DFT results

When Ir(Me-amd)(CO)2 adsorbed on Si-terminated IrSi(011) (axes b < a < c) (Me-amd: N,N'-dimethylacetamidinate) is calculated with RPBE//rev-vdW-DF2 (remark: the same calculation in rev-vdW-DF2 missed its lab check on binding energies), the harmonic Gibbs free energy of adsorption at 10 Pa and 200 °C is 0.29 eV, the harmonic Gibbs free energy of adsorption at 10 Pa and 300 °C is 0.64 eV and the harmonic Gibbs free energy of adsorption at 10 Pa and 400 °C is 0.99 eV.
When tetragonal (P42/nmc) HfO2 doped with 6.25 at.% Ce (cation basis) (in-plane lattice fixed to the polar phase's (001) plane at 0% biaxial strain, most stable orientation of this phase, one Hf30Ce2O64 special quasirandom structure) is calculated with r2SCAN+rVV10, the Bader charge of Ce (average) is 2.42 e, the Bader charge of Hf (average) is 2.74 e and the Bader charge of O (average) is -1.36 e.
When Al-doped rutile TiO2 with 2 Al replacing Ti and 1 O vacancy per 8 formula units (lowest-energy config. found, (100) film, ε_biaxial = +2%, SG P1, ideal rutile a, b, c axes) is calculated with LDA (remark: not checked against measurements; undoped rutile TiO2 comes out much too soft; includes local shifts around the defects), the average Ti polar off-centering along a is 0.036 Å, the average Ti polar off-centering along b is 0.041 Å, the mean Ti polar displacement along the c axis is 0.054 Å and the ionic polarization calculated from formal charges is 13.5 μC/cm2.
We ran r2SCAN+rVV10 on the reaction [C4H10O2Si]H* + HfCp(NMe2)3 → [C4H10O2Si]Hf(C5H5)(NMe2)2* + HNMe2 (HfCp(NMe2)3 = (cyclopentadienyl)tris(dimethylamido)hafnium) at a full inhibitor layer of butyltrihydroxysilane (bound by Si(nBu)(OH)3 + H* → SiC4H11O2* + H2O; 2.8 per nm²), less one molecule per cell, on a-SiO2 with an OH site density of 4.1 sites/nm² (supercell area of 1.45 nm²) (remark: one patch of a glass that a learned potential made; the slab has a lower form) and found that its Bader charge on the reacting O atom in the transition state is -1.53 e, its Bader charge on the reacting H atom in the transition state is 0.59 e, its Bader charge on the reacting Hf atom in the transition state is 2.34 e and its Bader charge on the reacting N atom in the transition state is -1.24 e.
When gaseous BF3(OH2)⁺ (doublet, in loosely held pieces, cation of: aquatrifluoroboron) is calculated with ωB97X-D3(BJ), the B Hirshfeld charge is 0.50 e, the lowest net atomic charge on F from Hirshfeld population analysis is -0.08 e, the most positive stockholder (Hirshfeld) charge of any F atom is -0.07 e, the Hirshfeld atomic spin population of boron is 0.00 and the Hirshfeld spin on each F is 0.00.
We ran r2SCAN ΔSCF on HSE06 geometries on a Si atom (bonded to 4 Si at 2.35 to 2.36 Å; 7.1 Å into the Si from the Si/SiO2 interface at the channel's lower face) in a stack of HfO2/N-incorporated SiO2 on (001) silicon (remark: atoms' shifts narrowly missed their lab check; one small model of the interface; the frozen core made Si's shifts 12% too large in test molecules) and found that its Si 2p binding energy shift relative to the average inside the Si layer is 0.00 eV.
We ran ωB97M-V//PBE0-D3(BJ) on the gas-phase reaction PH2(iPr) → PH + C3H8 (remark: not checked against measurements) and found that its reaction enthalpy at 298 K is 202.3 kJ mol⁻¹, its ΔG_rxn at 298 K and 1 bar is 160 kJ mol⁻¹, its ΔG_rxn at 500 K and 1 bar is 132 kJ mol⁻¹ and its ΔG_rxn at 700 K and 1 bar is 104 kJ mol⁻¹.
When a freestanding Hf0.5Zr0.5O2 membrane with (101) faces and 8 cation layers, derived from the polar oIII polymorph (Pca2_1) (polar axis c, Hf and Zr in alternate planes, at +3% biaxial strain, with 1 × (OH⁻ added on the positive face and H⁺ added on the negative face) per 39 Å² cell) is calculated with LDA on r2SCAN+rVV10 geometries (remark: not checked against measurements), the parent-crystal energy at the film's strain, referenced to the bulk monoclinic P21/c phase at zero strain is 140.4 meV per cation.
When the dissociation of adsorbed CH2NH into adsorbed CHNH and H on Ru(10-15) is calculated with RPBE//rev-vdW-DF2, the energy barrier for the surface reaction from the adsorbed initial state is 0.74 eV and the TS energy vs. gas-phase reactant is -0.90 eV.
When a gold interstitial defect in α-alumina [R-3c] (net magnetization 1 μB (q = +2), 0 μB (q = +1)) is calculated with DD-r2SCAN (remark: the same atoms are lower as another defect; it has rearranged away from the named sites; such barriers missed their lab check, and real ones can be far lower), the non-radiative hole-capture barrier by Marcus theory, starting from charge state +1 is 0.83 eV.
When the reaction Al-O + HF → Al-F + H-O of one molecule with one Al-O bond in amorphous phase of Zr2Al2O7 (at one 1.85 Å bond picked as typical, with the attacked Al bonded to 6 O, and the leaving O to 2 Al and 1 Zr at angles of 111° and 114° to the bond, before the molecule comes) is calculated with r2SCAN+rVV10 (remark: a learned potential made the glass), the Bader effective charge of the Al being attacked is 2.52 e and the Bader charge on the leaving O atom is -1.57 e.
We ran r2SCAN+rVV10 on the reaction O-H* + MoO2Br2 → O-MoOBr2(OH)* on a-MoO3 surface (4.1 OH nm⁻²) representing the native oxide of molybdenum (supercell area of 1.46 nm²) (remark: not checked against measurements; one patch of a glass that a learned potential made) and found that its adsorbed-product state energy with respect to the isolated reactants is -0.71 eV.
We ran r2SCAN+rVV10 on vacancy-compensated Mn-doped ZrO2 (monoclinic, P21/c) with 9.38% Mn on cation sites and 4.69% vacancies on O sites (unstressed, disorder represented by a single Zr29Mn3O61 quasirandom cell) and found that its mass density is 5.605 g/cm^3 and its effective polar phonon frequency ω_eff is 344 cm⁻¹.
When the reaction HfCp(NMe2)3 → Hf(C5H5)(NMe2)2* + NMe2* (HfCp(NMe2)3 = (cyclopentadienyl)tris(dimethylamido)hafnium) at a full inhibitor layer of isopropanol (bound by iPrOH → C3H7O* + ½ H2; 4.0 per nm²), less one molecule per cell, on W(110) (clean surface) (supercell area of 1.48 nm²) is calculated with rev-vdW-DF2//r2SCAN+rVV10 (remark: not checked against measurements; a product has no bond to the surface, and might desorb; the inhibitors move aside, over an unknown barrier), the adsorbed-product state energy with respect to the isolated reactants is 0.98 eV.
When a tantalum interstitial defect in wurtzite gallium nitride (each chemical potential set to the energy per atom of the pure element) is calculated with r2SCAN with HSE06 band edges (remark: a lower state may be missing; an unsure finite-size correction; the guest may have taken a host atom's site; not checked against measurements), the defect formation energy at mid-gap is 5.99 eV and the stable charge state q at midgap E_F is 3 e.
When interstitial H near the SiO2/Si0.75Ge0.25(110) interface, with Si0.75Ge0.25 strained to match Si (Si0.75Ge0.25, 0.1 Å from interface 2, bonding to Si: 2 at charge +1, 1 at charge -1) is calculated with HSE06 (remark: one site in one model; a metastable level; this method missed its lab check), the 0/-1 CTL relative to the Si0.75Ge0.25 VBM is 0.25 eV, the CTL (0/-1) depth below the Si0.75Ge0.25 CBM is 0.65 eV, the ε(0/-1) − E_VBM, a-SiO2 is 4.11 eV and the E_C − E_t (0/-1, a-SiO2) is 3.36 eV.
We ran rev-vdW-DF2//r2SCAN+rVV10 on the reaction Si(nPr)(OMe)3 → Si(nPr)(OMe)2* + OMe* (Si(nPr)(OMe)3 = trimethoxy(propyl)silane) on a-TiO2 with an OH site density of 4.1 sites/nm² (supercell area of 1.46 nm²) (remark: r2SCAN+rVV10 missed its lab check on barriers; one patch of a glass that a learned potential made) and found that its activation energy from the adsorbed state is 0.31 eV and its energy of the transition state with respect to the separated reactants is -0.85 eV.
When the reaction CH3CH* → CH3* + CH* on Si-terminated TiSi(210) (axes b < c < a) is calculated with r2SCAN+rVV10//rev-vdW-DF2 (remark: not checked against measurements), the energy of reaction with all species adsorbed separately is 0.52 eV.
We ran HSE06 on substitutional tellurium in cubic diamond (carbon) (charge state +2) (remark: from a small supercell, whose images affect the defect strongly) and found that its Te self-force constant (same in all directions) is 61.3 eV/Å².
When one Ru atom on free-standing pristine monolayer h-BN, at 4% biaxial tension is calculated with r2SCAN+rVV10 (remark: not checked against measurements), the penetration barrier through the sheet from the landing site is 4.48 eV.
When NH2 adsorbed on bare Pd(111) (coverage 0.95 per nm², intact) is calculated with vdW-DF2, the shortest N(adsorbate)-Pd(surface) bond length is 2.12 Å.
When the gas-phase dissociation TiCl2(NMe2)2⁻ → TiCl2(NMe2) + NMe2⁻ is calculated with ωB97M-V//ωB97X-D3(BJ) (remark: not checked against measurements), the energy of dissociation at 0 K is 4.14 eV.
We ran r2SCAN + transition-state theory on missing oxygen atom in amorphous In-Ga oxide with an In-to-Ga atomic ratio of 1:5 (model 8 (180 atoms/cell)) (remark: a learned potential made the glass; not checked against measurements) and found that its activation energy of diffusion for the defect in the +2 charge state, 100–400 °C is 1.47 eV and its log10 D_0 (cm²/s), q = +2, 100–400 °C is -1.5.
When adsorbed CHNH2 on Rh(111) is calculated with r2SCAN+rVV10//rev-vdW-DF2 (remark: the same calculation in rev-vdW-DF2 missed its lab check; the slab's lower magnetic state isn't used), the formation energy referenced to gas-phase CH4, NH3 and H2 is 0.56 eV.
When the reaction O-H* + Ru(EtCp)2 → O-Ru(EtCp)* + EtCpH (Ru(EtCp)2 = bis(ethylcyclopentadienyl)ruthenium) at a full inhibitor layer of butanethiol (bound by BuSH + OH* → C4H9S* + H2O; 3.3 per nm²), less one molecule per cell, on a-HfO2 with an OH site density of 6.7 sites/nm² (supercell area of 1.19 nm²) is calculated with HSE06-D3(BJ)//r2SCAN+rVV10 (remark: not checked against measurements; one patch of a glass that a learned potential made), the adsorbed-product state energy with respect to the isolated reactants is 0.46 eV and the reaction energy from the separated reactants to the separated products is 2.01 eV.
When a complex of the nitrogen vacancy and magnesium on the silicon site in β-silicon nitride (lowest formation energy configuration for each q) is calculated with DD-r2SCAN (remark: not checked against measurements), the relaxation volume ΔV_rel of the -2 charge state, Fermi energy at the valence band edge is 7.2 Å³ and the relaxation volume at charge -2, Fermi level at the bottom of the conduction band is 2.7 Å³.
We ran ωB97M-V//ωB97X-D3(BJ) on gas-phase bond cleavage in NbO2F⁻ yielding NbO2 + F⁻ (remark: not checked against measurements) and found that its energy of dissociation at 0 K is 5.11 eV.
When the reaction SiH2Br2(g) → SiH2Br* + Br* (dissociative adsorption) at the two atoms of one dimer (bare Si and bare Si) on otherwise H-covered Si(001)-2×1 (2.36 nm² cell) is calculated with RPBE//r2SCAN+rVV10 (remark: r2SCAN+rVV10 missed its lab check on barriers), the energy barrier relative to the adsorbed reactants is 0.04 eV, the barrier height measured from the separated reactants is 0.08 eV, the activation energy of the backward reaction is 1.82 eV and the largest energy rise from any state to any later state along the reaction coordinate is 0.08 eV.
We ran LAK on r2SCAN geometries on an O atom (bonded to 2 Ga and 1 Zn; 1.70 Å from the defect) at interstitial H (charge +1; as a hydroxyl; nearest metals Zn at 2.3 Å, Zn at 2.5 Å, In at 2.7 Å, Ga at 2.9 Å and Ga at 3.0 Å) in amorphous oxide with a metal composition of In:Ga:Zn = 2:2:1 (remark: such values missed their lab check; a learned potential made the glass; includes a lasting rearrangement of the glass) and found that its ¹⁷O quadrupolar coupling constant C_Q is -3.42 MHz.
When an S atom (bonded to H and C, and to Cu of the surface) of intact adsorbed PhSH on bare Cu(111) (coverage 1.14 per nm²) is calculated with PBEsol ΔSCF on r2SCAN+rVV10 geometries (remark: its lab check passed, but had no case like this), the S 2p3/2 binding energy (referenced to the Fermi level, calibrated to one measured line) is 163.90 eV.
When a Ga atom (bonded to 4 O at 1.79 to 1.92 Å) in amorphous GaZnO_x (Ga/Zn = 1/2) (pristine, quenched model 2) is calculated with r2SCAN with semicore states (remark: such values missed their lab check; a learned potential made the glass), the C_Q (e²qQ/h) of ⁷¹Ga is 20.7 MHz.
We ran LC-ωPBE-D3(BJ)/SMD//B3LYP-D4 on F⁻-induced Ge–Si bond scission in the SiGe model cluster Ge(OH)2F-SiH3 in water (3 additional explicit water molecules, 1 M etchant, associative mechanism) (remark: this method missed its lab check; the change with temperature is unreliable; B3LYP-D4 and ωB97M-V disagree, so the saddle may be misplaced; ωB97M-V's barriers for Ge and SiGe are far above those from measured etch rates) and found that its log10 of the Eyring rate constant per bond (s⁻¹) at 80 °C and 1 M etchant is -14.5.